DFT results

TaHf3Sc3N8 [R-3m] / r²SCAN / colour CIELAB (L*): 39 / colour CIELAB (a*): -3 / colour CIELAB (b*): -27 / colour CIELAB (C*): 28
Au2BaSbSe4 [I222] / r2SCAN+rVV10 / volume: 29 Å³/atom